Calculated properties

compound & space group & system & method & result \\
\hline
CsAg3S2 & C2/m & - & HSE06 & calculated E$_{g}$^dir 1.33 eV \\
Pb(SCN)Cl & P-1 & gap: HSE06, wavelength: 589, thickness: 500 & HSE06 (with PBE's spin-orbit coupling added) & calculated lowest direct gap minus fundamental gap (SOC included) 0.07 eV \\
La3Ga & Cmcm & - & GGA-PBE & magnetization M 0.00 μ_B/atom \\
AuAsSe & Pca2$_{1}$, No. 29 & - & HSE06 & calculated E$_{g}$^dir 0.97 eV \\
ScAg$_{4}$ & I4/m, No. 87 & - & phonons alone in r²SCAN, at 300 K & electronic mean free path ℓ at T = 300 K calculated with r²SCAN 18.0 nm \\
YGe$_{2}$ & Cmmm, No. 65 & - & r²SCAN, from the optical spectrum & free-carrier plasma energy 3.68 eV \\
KBH4 & R3m & - & HSE06 & calculated energy gap 7.39 eV \\
Y2PtAg & Fm-3m & - & GGA-PBEsol & magnetization M 0.00 μ_B/atom \\